{"formula": "InGa2Al3As2P4", "sg": "P1", "case": "neutral Al vacancy (site 3 of 3), 36-atom cell, from the pure elements", "xc": "r2SCAN+D4", "remark": "doubtful: it includes the strain energy of another functional's geometry", "formation energy [eV]": 4.98}
{"formula": "WMo3S3Se5", "sg": "P3m1", "case": "neutral S-on-Se antisite (site 5 of 5), 36-atom cell, from the pure elements", "xc": "PET-MAD-S 1.6+D3(BJ) (machine-learned potential)", "formation energy [eV]": -0.51}
{"formula": "titanium monosilicide", "sg": "Cmmm, #65", "case": "neutral interstitial hydrogen atom (H_i), Ti-rich environment, 32 atoms per supercell", "xc": "RPBE", "remark": "doubtful: it includes the strain energy of another functional's geometry", "formation energy [eV]": 0.84}
{"formula": "In3P2As", "sg": "P3m1, #156", "case": "neutral arsenic vacancy (V_As), supercell size: 24 atoms, reference: pure elements", "xc": "MACE-MPA-0 (machine-learned potential)", "formation energy [eV]": 1.92}
{"formula": "hafnium niobium nitride HfNbN2", "sg": "P3m1, #156", "case": "neutral hafnium vacancy (V_Hf), supercell size: 36 atoms, reference: pure elements", "xc": "SevenNet-0 (machine-learned potential)", "formation energy [eV]": 2.42}
{"formula": "CeZrO2S2", "sg": "R3m, #160", "case": "neutral sulfur vacancy (V_S) (next to 3 Ce), supercell size: 24 atoms, reference: pure elements", "xc": "PET-OMat-S+D3(BJ) (machine-learned potential)", "formation energy [eV]": 2.20}
{"formula": "lithium aluminum cobalt selenide LiAlCo4Se8", "sg": "F-43m, #216", "case": "neutral selenium vacancy (V_Se) (next to 1 Al and 3 Co), supercell size: 28 atoms, reference: pure elements", "xc": "DFT (LDA)", "remark": "doubtful: it includes the strain energy of another functional's geometry", "formation energy [eV]": 3.04}
{"formula": "L21 LuAu2In", "case": "neutral indium vacancy (V_In), supercell size: 32 atoms, reference: pure elements", "xc": "WC", "remark": "doubtful: it includes the strain energy of another functional's geometry", "formation energy [eV]": 2.15}
{"formula": "Ge2SiN4", "sg": "Fd-3m, #227", "case": "neutral silicon on the germanium site (Si_Ge), supercell size: 28 atoms, reference: pure elements", "xc": "MS2", "remark": "doubtful: it includes the strain energy of another functional's geometry", "formation energy [eV]": -2.17}
{"formula": "LaYCu2Sb4", "sg": "P4mm", "case": "neutral La vacancy, 32-atom cell, from the pure elements", "xc": "DFT-r2SCAN", "remark": "doubtful: it includes the strain energy of another functional's geometry", "formation energy [eV]": 4.16}
{"formula": "tin silicide SnSi3", "sg": "P-3m1, #164", "case": "neutral tin vacancy (V_Sn), Sn-rich environment, 32 atoms per supercell", "xc": "DFT-PBE", "remark": "doubtful: it includes the strain energy of another functional's geometry", "formation energy [eV]": 1.06}
{"formula": "In2Al2As3P", "sg": "Fmm2, #42", "case": "neutral phosphorus vacancy (V_P), supercell size: 40 atoms, reference: pure elements", "xc": "r2SCAN+D3(BJ)-ATM", "remark": "doubtful: it includes the strain energy of another functional's geometry", "formation energy [eV]": 3.78}
{"formula": "Pt4GeSi3", "sg": "Pm", "case": "neutral Pt vacancy (site 1 of 4), 32-atom cell, from the pure elements", "xc": "r2SCAN+D3(BJ)", "remark": "doubtful: it includes the strain energy of another functional's geometry", "formation energy [eV]": 2.07}
{"formula": "Sn4SSe7", "sg": "Pm, #6", "case": "neutral tin vacancy (V_Sn) (site 1 of 4), supercell size: 24 atoms, reference: pure elements", "xc": "r2SCAN+rVV10", "remark": "doubtful: it includes the strain energy of another functional's geometry", "formation energy [eV]": 3.10}
{"formula": "AlB2-type MgB2", "sg": "P6/mmm", "case": "neutral B vacancy, 24-atom cell, B-rich", "xc": "DFT (LDA)", "formation energy [eV]": 1.93}
{"formula": "platinum silicide Pt2Si3", "sg": "P63/mmc, #194", "case": "neutral platinum vacancy (V_Pt), Pt-rich environment, 30 atoms per supercell", "xc": "DFT-r2SCAN", "formation energy [eV]": 2.54}